At the PBEsol level, ZrHfSi2O8 (space group I-4m2) (-1% equibiaxial strain in (110)) shows a strain normal to the (110) plane of 1.190 %.
At the PBEsol level, SnSi2 (space group I4/mmm) (-0.75% biaxial strain in the (110) plane) shows a strain normal to the (110) plane of 0.157 %.
According to PBE+D3(BJ), Ti2CO2 (space group I-4m2) (-1.2% biaxial strain in the (110) plane) has a strain normal to the (110) plane of 0.981 %.
At the PBEsol level, thorium diantimonide (ThSb2) (space group P4/nmm) (+0.75% equibiaxial strain in (110)) shows a strain normal to the (110) plane of -0.380 %.
According to LDA, Ti2CaBaO6 (space group P4/mmm) (-2.4% equibiaxial strain in (110)) has a strain normal to the (110) plane of 1.610 %.
At the PBEsol level, Ni6FeMn (space group P4/mmm) (-2.25% equibiaxial strain in (110)) shows a strain normal to the (110) plane of 1.678 %.
At the PBE level, Ruddlesden–Popper Ti3La2K2O10 (-0.8% equibiaxial strain in (110)) shows a strain normal to the (110) plane of 0.432 %.
According to PBE, Ruddlesden-Popper Sr2TiO4 (space group I4/mmm) (+1% biaxial strain in the (110) plane) has a strain normal to the (110) plane of -0.633 %.
According to LDA, Mg2CdHg2Te5 (space group I-4m2) (-1.5% biaxial strain in the (110) plane) has a strain normal to the (110) plane of 2.023 %.
According to PBEsol, hafnia (HfO2) (space group P42/nmc) (-2% equibiaxial strain in (110)) has a strain normal to the (110) plane of 0.803 %.
At the LDA level, FeMg3Te4 (space group P-4m2) (+2.4% equibiaxial strain in (110)) shows a strain normal to the (110) plane of -3.507 %.
According to PBEsol, Ni9Pt2Fe (space group P4/mmm) (+2% equibiaxial strain in (110)) has a strain normal to the (110) plane of -1.327 %.
According to PBEsol, Ti5C2N3 (space group I4/mmm) (-0.5% equibiaxial strain in (110)) has a strain normal to the (110) plane of 0.208 %.
At the PBE level, TiZrBa2O6 (space group P4/mmm) (+2% equibiaxial strain in (110)) shows a strain normal to the (110) plane of -1.194 %.
At the PBE level, iron (Fe) (space group I4/mmm) (-1.2% equibiaxial strain in (110)) shows a strain normal to the (110) plane of 1.307 %.
At the PBE level, Ti2HfSi2 (space group I4/mmm) (-1.2% equibiaxial strain in (110)) shows a strain normal to the (110) plane of 0.990 %.
At the r2SCAN level, chromium niobate (CrNbO4) (space group I-4m2) (+0.5% equibiaxial strain in (110)) shows a strain normal to the (110) plane of -0.512 %.
At the PBE level, tetragonal tungsten(VI) oxide (space group P4/nmm) (-3% equibiaxial strain in (110)) shows a strain normal to the (110) plane of 0.471 %.
At the r2SCAN level, Hf3Ge2 (space group P4/mbm) (-1% equibiaxial strain in (110)) shows a strain normal to the (110) plane of 0.730 %.
According to PBE, InPt5P (space group P4/mmm) (-0.5% equibiaxial strain in (110)) has a strain normal to the (110) plane of 0.380 %.
According to PBEsol, VTiO4 (space group I-4m2) (-2.4% equibiaxial strain in (110)) has a strain normal to the (110) plane of 2.477 %.
According to PBE, VF2Cl (space group P4/mmm) (+0.5% equibiaxial strain in (110)) has a strain normal to the (110) plane of -0.459 %.
According to PBEsol, ZnCdTe2 (space group P-4m2) (+1.2% equibiaxial strain in (110)) has a strain normal to the (110) plane of -1.520 %.
At the PBEsol level, GaIn3Se4 (space group I422) (+2.4% equibiaxial strain in (110)) shows a strain normal to the (110) plane of -1.655 %.
At the PBEsol level, VNbO4 (space group P-421m) (-0.8% biaxial strain in the (110) plane) shows a strain normal to the (110) plane of 0.324 %.
According to PBE, tetragonal dimolybdenum nitride (+2% equibiaxial strain in (110)) has a strain normal to the (110) plane of -1.598 %.
At the PBE level, Hg2Ca3 (space group P4/mbm) (+0.75% equibiaxial strain in (110)) shows a strain normal to the (110) plane of -0.718 %.
According to PBEsol, Ni6PtFe (space group P4/mmm) (+1% equibiaxial strain in (110)) has a strain normal to the (110) plane of -0.676 %.
According to r2SCAN, Al5P3As2 (space group I-4m2) (-1.5% equibiaxial strain in (110)) has a strain normal to the (110) plane of 1.422 %.
According to PBEsol, Ta2LaNaO6 (space group P4/mmm) (-2% equibiaxial strain in (110)) has a strain normal to the (110) plane of 2.004 %.
According to PBE, CuAu-ordered Ga2SbAs (space group P-4m2) (+0.8% biaxial strain in the (110) plane) has a strain normal to the (110) plane of -0.740 %.
At the PBE level, tetragonal molybdenum disilicide (+2% equibiaxial strain in (110)) shows a strain normal to the (110) plane of -0.662 %.